## diamond cubic Si (space group Fd-3m), substitutional Sb impurity complexed with a substitutional Sb impurity, spin state with total moment 0 μB for defect charge +2 and 1 μB for defect charge +1
DD-r2SCAN results
remark: the pair isn't bound at some charges; depends on the cell's size
transition level above valence band (+2/+1): 0.85 eV
transition level below conduction band (+2/+1): 0.29 eV

## ZnMgO2 (space group Pmc2_1), Er on the Mg site, alloy with an ordered atomic arrangement
r2SCAN with HSE06 band edges + a hydrogenic model with r2SCAN's band mass results
remark: the host's gap may be too narrow; this method missed its lab check; 4f levels left out
transition level above valence band (+1/0): 3.78 eV
transition level below conduction band (+1/0): 0.08 eV

## Al3InP4 (space group P-43m), Pd on the Al site, alloy with an ordered atomic arrangement
DD-RSH-CAM results
remark: less sure for a partly filled d or f shell
transition level above valence band (+1/0): 0.59 eV
transition level below conduction band (+1/0): 1.95 eV
transition level above valence band (0/-1): 1.07 eV
transition level below conduction band (0/-1): 1.48 eV
transition level above valence band (-1/-2): 1.92 eV
transition level below conduction band (-1/-2): 0.63 eV

## rock-salt PbSe (space group Fm-3m), Y on Pb's site
HSE06 + a hydrogenic model with r2SCAN's band mass results
remark: spin-orbit coupling matters here, and is left out; this method missed its lab check
transition level above valence band (+1/0): 0.72 eV
transition level below conduction band (+1/0): 0.00 eV